r²SCAN+rVV10 run on orthorhombic HfInCuTe2Se [Cmcm, orthorhombic] finished: incompressibility = 41 GPa
r²SCAN run on tetragonal Ni12CrSi3 [P4/mmm, tetragonal] finished: incompressibility = 229 GPa
r²SCAN run on cubic AgPdLaCa [F-43m, cubic] finished: incompressibility = 59 GPa
r²SCAN run on tetragonal ZnPt6Y [P4/mmm, tetragonal] finished: incompressibility = 207 GPa
r²SCAN run on monoclinic Co2Y2Ge2C [C2/m, monoclinic] finished: incompressibility = 117 GPa
r²SCAN run on L21 AlCrCo2 finished: incompressibility = 216 GPa
r²SCAN run on tetragonal SnGa2Ta5 [I4/mcm, tetragonal] finished: incompressibility = 195 GPa
r²SCAN run on monoclinic ScAgSrSe3 [C2/m, monoclinic] finished: incompressibility = 58 GPa
r²SCAN run on tetragonal Zn2Y3 [P4/mmm, tetragonal] finished: incompressibility = 56 GPa
r²SCAN run on tetragonal V5SiC2 [I4/mcm, tetragonal] finished: incompressibility = 255 GPa
r²SCAN run on hexagonal AlCu3Zr2 [P6_3/mmc, hexagonal] finished: incompressibility = 128 GPa
r²SCAN+U run on monoclinic WZn2O4 [C2/c, monoclinic] finished: incompressibility = 92 GPa
r²SCAN run on monoclinic Al9Si2O19B [Cm, monoclinic] finished: incompressibility = 173 GPa
r²SCAN run on hexagonal IrNiTi [P6_3/mmc, hexagonal] finished: incompressibility = 251 GPa
r²SCAN run on monoclinic Fe2La2C3 [C2/m, monoclinic] finished: incompressibility = 102 GPa
r²SCAN+U run on CoRh2O4 [Fd-3m] finished: incompressibility = 201 GPa